DFT results

cubic scandium(III) oxide, Va_Sc center, on the Sc site with 6 O neighbours at a mean 2.12 Å, net spin 0 μB at charge -1 and 1 μB at charge -2, in a metastable form at charge -2 by HSE06 + one-dimensional multiphonon theory (remark: one charge is never the lowest (negative U); a lower electronic state was found; the carrier changes its orbital on the way; one vibration describes it poorly; other routes probably dominate; near or past the s-wave limit, so it only shows fast capture; such values missed their lab check badly, and real capture can be far faster) → direct multiphonon capture cross-section at 450 K (hole capture at charge -2) 2.9e-15 cm²
rutile tin(IV) oxide, Fe_i center, charge +2, 4 unpaired electrons, no free-carrier scattering, 1e20 defects/cm³, averaged over directions by PBEsol (partly with r2SCAN force constants) + T-matrix and Boltzmann transport (remark: the same calculation in r2SCAN missed its lab check on dopants that give free carriers; the defect's scattering is probably a little low; leaves out scattering by the defect's spin or reorientation) → lattice thermal conductivity at 300 K (free paths limited by boundaries to 20 nm) 8.24 W/(m K), lattice thermal conductivity at 300 K (free paths limited by boundaries to 100 nm) 13.4 W/(m K), lattice thermal conductivity at 300 K (free paths limited by boundaries to 1000 nm) 19.6 W/(m K)
3C-carborundum in F-43m, diffusion of Si-site Ge via Si vacancies, path: the lowest for long-range travel, charge -1 by HSE06 hybrid DFT (remark: a change of spin could lower the barrier; a rival form or path lies close; not checked against measurements) → migration volume (positive if pressure raises the barrier) 0.3 Å³, slope of the migration barrier with tensile biaxial strain in the (001) plane (minimum over orientations) -98 meV/%, slope of the migration barrier with tensile biaxial strain in the (001) plane (maximum over orientations) 138 meV/%, slope of the migration barrier with tensile strain under uniaxial stress along [110] (minimum over orientations) -52 meV/%, slope of the migration barrier with tensile strain under uniaxial stress along [110] (maximum over orientations) 125 meV/%
rhombohedral yttrium oxide fluoride in R-3m, Nb_Y center, in the growth that favours it most, with chemical potentials relative to the elements of 0 eV for Nb and -3.25 eV for Y by r2SCAN with HSE06 band edges (remark: not checked against measurements) → formation energy with Fermi level at valence band top (charge +2) -6.28 eV, formation energy with Fermi level at valence band top (charge +1) -2.46 eV, formation energy with Fermi level at valence band top (charge 0) 1.80 eV, formation energy with Fermi level at valence band top (charge -1) 7.95 eV, formation energy with Fermi level at valence band top (charge -2) 14.04 eV, formation energy with Fermi level at valence band top (charge -3) 20.35 eV
α-cristobalite SiO2(101) with a surface OCH3 density of 4.9 nm⁻², reacted atomic O (turned into OH (with H from the slab, on C)), coverage 0.61 per nm² by r2SCAN on r2SCAN+rVV10 geometries (remark: other products may be lower) → shift of the vacuum level by the adsorbate (relative to the adsorbate-free surface) 0.28 eV
unmodified ruthenium (0001), ordered monolayer of the phosphonic acid C7H9O3P (R-PO(OH)2 → RPO3H* + ½ H2, R = benzyl), 4.54 molecules per nm², 2 per cell by r2SCAN+rVV10 on rev-vdW-DF2 geometries (remark: not checked against measurements) → reaction energy per molecule (from the uncoated surface and the gas, negative if favourable) -2.62 eV, work function of the uncoated surface 5.16 eV
amorphous oxide of In and Zn in the atomic ratio 5:1, 12 O atoms (those within 4 Å of the defect) at an O vacancy (charge +2; the missing O was bonded to 3 In; nearest metals In at 2.5 Å, In at 2.6 Å, In at 2.6 Å, In at 3.4 Å and In at 3.4 Å) by r2SCAN meta-GGA (remark: not checked against measurements; a learned potential made the glass; without the cell's charged background, about 0.2 eV higher per unit of positive charge) → mean initial-state O 1s binding-energy shift (relative to the same atoms without the defect) 0.31 eV
amorphous oxide of Ga and Zn in the atomic ratio 1:2, O atom (bonded to 3 Ga; 3.73 Å from the defect) at interstitial H (charge -1; as a hydroxyl; nearest metals Ga at 2.3 Å, Zn at 2.4 Å, Ga at 2.6 Å, Ga at 2.7 Å and Zn at 2.8 Å) by r2SCAN meta-GGA (remark: such values missed their lab check; a learned potential made the glass; it may ionize in a larger cell; metals trap two of the electrons, and in HSE06 such forms are almost never as stable as charge +1) → quadrupole coupling C_Q of ¹⁷O 5.95 MHz, field-gradient asymmetry η 0.12